PET-OMat-S (machine-learned potential) gives V_Si^{0} (site 1 of 3) in trigonal Ge4Si3C in P3m1, trigonal (vs. pure elements, 32 atoms/cell) a formation energy of 2.1 eV.

r2SCAN predicts that a neutral O interstitial in delta-MoN in P63mc (32-atom cell, N-rich) (remark: doubtful: it includes the strain energy of another functional's geometry) has a formation energy of 4.2 eV.

r2SCAN gives V_Ni^{0} in half-Heusler ScNiSb in F-43m, cubic (vs. pure elements, 24 atoms/cell) a formation energy of 1.1 eV.

PBEsol gives V_Sb^{0} in zinc-blende GaSb (32-site supercell, μ_Ga at the Ga-rich limit) (remark: doubtful: it includes the strain energy of another functional's geometry) a formation energy of 2.7 eV.

WC gives As_i^{0} in cubic Al4As3P in P-43m, cubic (vs. pure elements, 64 atoms/cell) (remark: doubtful: it includes the strain energy of another functional's geometry) a formation energy of 3.5 eV.

SevenNet-0 (machine-learned potential) gives V_O^{0} (site 3 of 3) in orthorhombic MgZn2O3 in Cmc21, orthorhombic (vs. pure elements, 24 atoms/cell) a formation energy of 5.0 eV.

RPBE predicts that a neutral Cd-on-Mg antisite in MgAg2Cd in Fm-3m (32-atom cell, from the pure elements) (remark: doubtful: it includes the strain energy of another functional's geometry) has a formation energy of 0.5 eV.

revPBE gives H_i^{0} in tetragonal AgInCr2O8 in I-4, tetragonal (vs. pure elements, 24 atoms/cell) (remark: doubtful: it includes the strain energy of another functional's geometry) a formation energy of -0.4 eV.

LDA gives V_Al^{0} in monoclinic YSc2AlN4 in P2/m, monoclinic (vs. pure elements, 32 atoms/cell) a formation energy of 6.9 eV.

PBEsol predicts that V_Al^{0} (site 3 of 3) in rhombohedral InAl3O6 in R3, rhombohedral (vs. pure elements, 40 atoms/cell) has a formation energy of 12.2 eV.

MACE-MPA-0 (machine-learned potential) gives V_N^{0} (next to 4 Ge) in cubic Ge5SiN8 in F-43m, cubic (vs. pure elements, 28 atoms/cell) a formation energy of 2.1 eV.

SevenNet-l3i5 (machine-learned potential) gives Co_Cu^{0} (next to 8 Al and 3 Co) in trigonal CoAgCu2Al6 in P3m1, trigonal (vs. pure elements, 30 atoms/cell) a formation energy of -1.1 eV.